At the ωB97M-V/SMD//B3LYP-D4 level, aqueous hydrolysis of the silicon–nitrogen bond by H2O in silicon nitride modeled as the Si(NH₂)₂F-NHSiH₃ cluster (1 further explicit water, in pure water, associative path) (remark: this method missed its lab check; the change with temperature is unreliable; ωB97M-V's Si-N barriers are far below those from measured etch rates) shows a Gibbs free energy barrier at 80 °C (largest rise from the reactants or any preceding minimum) of 83.4 kJ mol⁻¹, a log10(k_Eyring/s⁻¹) per bond at 80 °C in pure water of 0.5, a Gibbs free energy barrier at 160 °C (largest rise from the reactants or any preceding minimum) of 97.1 kJ mol⁻¹ and a log10(k_Eyring/s⁻¹) per bond at 160 °C in pure water of 1.2.
At the r²SCAN level, molybdenum at the Σ3 (112)[1-10] symmetric tilt grain boundary in fcc rhodium (one Rh atom replaced by solute per 0.71 nm² of GB, 0.5 Å from the boundary plane) (remark: this method missed its lab check) shows a segregation energy ΔE_seg from a bulk Rh substitutional site (negative if bound) of 0.19 eV.
According to rev-vdW-DF2, ring-C5 adsorbed on Ir(211) (ring-C5: a ring of bare carbon atoms) has a q_Bader(ads) of -0.97 e, a work function change upon adsorption at one adsorbate per 1.09 nm² of 0.10 eV and a highest-frequency harmonic mode of the adsorbate of 1020 cm-1.
According to one-shot HSE06 on r²SCAN+rVV10 orbitals and geometries, a substrate-free HfO₂ film 6 cation layers thick, cut parallel to the (101) plane of the tetragonal P42/nmc crystal (indexed on a 3.6 × 3.6 × 5.2 Å cell, 1×2 cell, bare, doped with 2 Y for Hf and 1 O vacancy per 89 Å² cell, dopants in the middle layers) (remark: not checked against measurements; the doped film is only metastable; the k-mesh can miss a band edge) has a higher of the two faces' vacuum levels minus the valence band edge energy of 7.80 eV, an ionisation potential referenced to the lower of the two faces' vacuum levels of 7.60 eV, an electron affinity χ on the side with the higher vacuum level of 2.03 eV, an electron affinity of the surface with the lower vacuum level of 1.83 eV and a calculated band-gap energy (counting any surface states) of 5.77 eV.
At the transition-state theory on optB88-vdW//r²SCAN+rVV10 level, the reaction Mo(PhEt)2 → C16H19Mo* + H* (by C-H scission; Mo(PhEt)2 = bis(ethylbenzene)molybdenum) at a full inhibitor layer of butanal (bound by butanal → C4H7O* + ½ H2; 4.0 per nm²) on clean tungsten (110) surface (A = 1.48 nm², P = 10 Pa) (remark: not checked against measurements; assumes that the H is carried off; with estimated vibrations) shows a log10 of the net rate per site in s⁻¹ at 150 °C, ignoring competing reactions of -15.1, a log10 of the net rate per site in s⁻¹ at 250 °C, ignoring competing reactions of -12.8 and a log10 of the net rate per site in s⁻¹ at 350 °C, ignoring competing reactions of -11.2.
According to LAK on r²SCAN geometries, an O atom (bonded to 4 Zn; 2.98 Å from the defect) at interstitial H (charge -1; as a hydroxyl; nearest metals Zn at 2.3 Å, Zn at 2.4 Å, Zn at 2.8 Å, Zn at 2.8 Å and In at 2.8 Å) in amorphous InGaZnO_x (In/Ga/Zn molar ratio 5/1/6) (remark: such values missed their lab check; a learned potential made the glass; it may ionize in a larger cell; metals trap two of the electrons, and in HSE06 such forms are almost never as stable as charge +1; includes a lasting rearrangement of the glass) has a NQCC C_Q for ¹⁷O of 0.93 MHz.
At the PBEsol + Landauer transport level, the Σ51 (551)[1-10] symmetric tilt grain boundary in rock-salt TiN (remark: the same calculation in r2SCAN missed its lab check on pure metals' clean boundaries; its magnetic state is unsure) shows an AR_↑ of 1.06 fΩ m² and a spin-down RA product of 1.06 fΩ m².
According to optB88-vdW//r²SCAN+rVV10, the reaction [C5H4N]* + Hf(NMe2)4 → NMe2* + [C5H4N]Hf(NMe2)3* (Hf(NMe2)4 = tetrakis(dimethylamido)hafnium) at a full inhibitor layer of pyridine (bound by pyridine → C5H4N* + ½ H2; 4.7 per nm²), less one molecule per cell, on bare Cu(111) (1.48 nm² cell) (remark: not checked against measurements; from a constrained structure, not a true saddle) has a transition-state level, with the zero of energy at the separated reactants of 0.58 eV and a ΔE‡ (from the adsorbed state) of 1.75 eV.